The Mn–F complex (Mn_Ga–F_i) in Ga1 N1 (charge +2, spin 1/2, about Cs symmetry) was studied in PBEsol on HSE06 geometries (remark: may be spin-contaminated), where its net spin on all the F atoms equals -0.02 electrons, its net spin on all the Ga atoms equals 0.05 electrons, its net spin on all the Mn atoms equals 0.95 electrons and its net spin on all the N atoms equals 0.01 electrons.